HSE06 predicts that MnNiSeS (space group Pmm2) (+2% uniaxial deformation along [010], cell otherwise fixed) has a theoretical band gap of 0.00 eV.
DD-r²SCANH predicts that C6H10Cl4N4Sn (space group P-1) (external pressure of 2 GPa) has a theoretical band gap of 3.46 eV.
TM gives Fe5Ni7 (space group C2/m) a theoretical band gap of 0.00 eV.
r2SCAN gives Ba6SiGeO2 (space group I-42m) (under uniaxial strain of -1.5% in the [110] direction) a theoretical band gap of 0.16 eV.
r²SCAN+D3(BJ) gives TlSe-type In0.5Ga0.5Se (external pressure of 1 GPa) a theoretical band gap of 0.00 eV.
HSE06+D3(BJ) gives ZrPtSe3Te (space group Cm) (at 1.5 GPa) a theoretical band gap of 0.00 eV.
PBEsol predicts that InTlF6 (space group P3) has a theoretical band gap of 2.68 eV.
HISS+SOC gives Ca2Ni4AgSb3 (space group P-4m2) a theoretical band gap of 0.00 eV.
r2SCAN predicts that Ru3Pt5 (space group Cmmm) (in the Ru3Ni5 lattice) has a theoretical band gap of 0.00 eV.
AM05 predicts that CrPt2 (space group Immm) (remark: not the ground state; doubtful) has a theoretical band gap of 0.00 eV.
HSE03+SOC predicts that RuGa2Al6 (space group P-62m) has a theoretical band gap of 0.00 eV.
HSE06 gives V3Mo3Sn2 (space group R-3) a theoretical band gap of 0.00 eV.
HSE06+D3(BJ) predicts that C2F6Te (space group P21/m) has a theoretical band gap of 3.41 eV.
HSE06 predicts that SrMgSi4 (space group P6/mmm) has a theoretical band gap of 0.00 eV.
MN15 gives Cs2SnPbSe6 (space group P1) (+2% isotropic strain within the (001) plane) a theoretical band gap of 2.61 eV.
SCAN+rVV10 gives NpFe2Si2 (space group I4/mmm) (+1.5% isotropic strain within the (001) plane) a theoretical band gap of 0.00 eV.